1. BiZrCa (P4/nmm, #129): r2SCAN+rVV10 main component V_zz of the EFG tensor at Ca -1.58 ×10²¹ V/m², Ca-site field-gradient asymmetry parameter 0.00, Ca quadrupolar coupling constant C_Q (absolute value) 1.56 MHz, Ca NQR frequency ν_NQR (highest line) 0.335 MHz, main component V_zz of the EFG tensor at Zr 3.64 ×10²¹ V/m², Zr-site field-gradient asymmetry parameter 0.00
2. MgCo2B2 (Fddd): r²SCAN main component V_zz of the EFG tensor at Mg 1.73 ×10²¹ V/m², Mg-site field-gradient asymmetry parameter 0.07, Mg quadrupolar coupling constant C_Q (absolute value) 8.35 MHz, Mg NQR frequency ν_NQR (highest line) 2.50 MHz, main component V_zz of the EFG tensor at Co 4.16 ×10²¹ V/m², Co-site field-gradient asymmetry parameter 0.30
3. Ga3FeSc8 (P63mc, #186): r²SCAN main component V_zz of the EFG tensor at Fe 3.66 ×10²¹ V/m², Fe-site field-gradient asymmetry parameter 0.00, main component V_zz of the EFG tensor at Ga 3.67 ×10²¹ V/m², Ga-site field-gradient asymmetry parameter 0.26, Ga quadrupolar coupling constant C_Q (absolute value) 15.2 MHz, Ga NQR frequency ν_NQR (highest line) 7.67 MHz
4. SnAuMgSc (Pmmm, #47): r²SCAN main component V_zz of the EFG tensor at Sc -0.92 ×10²¹ V/m², Sc-site field-gradient asymmetry parameter 0.23, Sc quadrupolar coupling constant C_Q (absolute value) 4.88 MHz, Sc NQR frequency ν_NQR (highest line) 1.04 MHz, main component V_zz of the EFG tensor at Mg -0.86 ×10²¹ V/m², Mg-site field-gradient asymmetry parameter 0.62
5. GaIn3P4 (P-43m, #215): r²SCAN main component V_zz of the EFG tensor at In 3.38 ×10²¹ V/m², In-site field-gradient asymmetry parameter 0.00, In quadrupolar coupling constant C_Q (absolute value) 63.1 MHz, In NQR frequency ν_NQR (highest line) 10.5 MHz, main component V_zz of the EFG tensor at Ga 0.00 ×10²¹ V/m², main component V_zz of the EFG tensor at P 1.19 ×10²¹ V/m²
6. Zn2CdLiF8 (C2/m, #12): r²SCAN main component V_zz of the EFG tensor at Li 0.06 ×10²¹ V/m², Li-site field-gradient asymmetry parameter 0.38, Li quadrupolar coupling constant C_Q (absolute value) 0.061 MHz, Li NQR frequency ν_NQR (highest line) 0.031 MHz, main component V_zz of the EFG tensor at Cd -2.92 ×10²¹ V/m², Cd-site field-gradient asymmetry parameter 0.79
7. Ba3ZnGa4 (Pmmn): r²SCAN main component V_zz of the EFG tensor at Zn -7.42 ×10²¹ V/m², Zn-site field-gradient asymmetry parameter 0.42, Zn quadrupolar coupling constant C_Q (absolute value) 21.9 MHz, Zn NQR frequency ν_NQR (highest line) 6.36 MHz
8. PdPbAg2Br8 (P2/m, #10): r2SCAN+rVV10 main component V_zz of the EFG tensor at Ag 4.46 ×10²¹ V/m², Ag-site field-gradient asymmetry parameter 0.43, main component V_zz of the EFG tensor at Pb 18.1 ×10²¹ V/m², Pb-site field-gradient asymmetry parameter 0.77
9. Zn2Ir2CoFeTa2 (P-4m2, #115): r²SCAN main component V_zz of the EFG tensor at Co -0.79 ×10²¹ V/m², Co-site field-gradient asymmetry parameter 0.72, Co quadrupolar coupling constant C_Q (absolute value) 8.03 MHz, Co NQR frequency ν_NQR (highest line) 1.62 MHz, main component V_zz of the EFG tensor at Zn 0.36 ×10²¹ V/m², Zn-site field-gradient asymmetry parameter 0.43
10. Na2TiPoO6 (R3): r²SCAN main component V_zz of the EFG tensor at Ti 1.94 ×10²¹ V/m², Ti-site field-gradient asymmetry parameter 0.00, Ti quadrupolar coupling constant C_Q (absolute value) 11.6 MHz, Ti NQR frequency ν_NQR (highest line) 2.49 MHz, main component V_zz of the EFG tensor at Po 7.02 ×10²¹ V/m², Po-site field-gradient asymmetry parameter 0.00
11. Ni4SrSb2 (R-3m, #166): r²SCAN main component V_zz of the EFG tensor at Sr -1.51 ×10²¹ V/m², Sr-site field-gradient asymmetry parameter 0.00, Sr quadrupolar coupling constant C_Q (absolute value) 11.2 MHz, Sr NQR frequency ν_NQR (highest line) 1.86 MHz, main component V_zz of the EFG tensor at Sb -9.36 ×10²¹ V/m², Sb-site field-gradient asymmetry parameter 0.00
12. Ga3MnCa2 (P63/mmc, #194): r²SCAN main component V_zz of the EFG tensor at Ca 1.54 ×10²¹ V/m², Ca-site field-gradient asymmetry parameter 0.11, Ca quadrupolar coupling constant C_Q (absolute value) 1.52 MHz, Ca NQR frequency ν_NQR (highest line) 0.326 MHz, main component V_zz of the EFG tensor at Mn -1.72 ×10²¹ V/m², Mn-site field-gradient asymmetry parameter 0.03